Calculated properties

Within r2SCAN+rVV10, the etch step Cl(g) → Cl (on its neighbour Si), with none of the surface's bonds parted (the first reaction of Cl• near the Si-Si back bond of (*Si)2SiF2; once the site has reacted with 1 F2) on Si(100) 2×1 with both atoms of every dimer bearing one F (A = 1.18 nm² per surface cell) (remark: this method missed its lab check on barriers; a barrierless path may exist; a lower path may exist; another bond may react more easily; its electronic state is in doubt; semilocal DFT tends to lower or remove radicals' barriers; the etchant has already bound at the start; the path was followed in a higher electronic state; the saddle may be that of another motion; without the halogen atom's spin-orbit coupling) is found to have an energy of the transition state relative to the isolated reactants of -1.34 eV.
MoF6 adsorbed on Si-terminated tetragonal MoSi2(112) precovered with 6.5 CH3 per nm² (1.24 nm² cell) was studied in rev-vdW-DF2 (remark: this method missed its lab check on clean surfaces; the surface itself rearranges; the layer rearranges into a higher form than its reference, and a lower one may exist; a ligand has nearly left the adsorbed molecule; the layer has a lower arrangement that the search missed; may include a further rebuilding of the surface), where its weakening of adsorption relative to the clean surface (positive if weaker) equals 1.51 eV.
A Zn atom (bonded to 4 O and 1 H; to 4 O without the defect; 2.03 Å from the defect) at an O vacancy holding one H (charge +1; as H on metal; the missing O was bonded to 2 Ga and 1 Zn; nearest metals Ga at 1.7 Å, Ga at 1.7 Å, Zn at 2.6 Å, Ga at 3.5 Å and Zn at 3.5 Å) in amorphous 2:3:1 indium-gallium-zinc oxide was studied in r2SCAN meta-GGA (remark: not checked against measurements; a learned potential made the glass; includes a lasting rearrangement of the glass; without the cell's charged background, about 0.2 eV higher per unit of positive charge; with the core hole its sign may differ), where its initial-state contribution to the Zn 1s binding energy shift from the average over Zn atoms in the defect-free film equals 0.49 eV and its initial-state chemical shift of the Zn 1s XPS binding energy from the same atom's defect-free value equals 0.41 eV.
Al on Hf's site next to In on Hf's site in monoclinic HfO2 (P21/c) (charge -1, spin 1/2, about C1 symmetry, nucleus: Hf with 7 O at 2.03 to 2.28 Å, 3.68 Å from the atom with the most spin) was studied in r2SCAN on HSE06 geometries (remark: this charge is never the stable one), where its Voronoi spin population of the atom equals 0.000 electrons.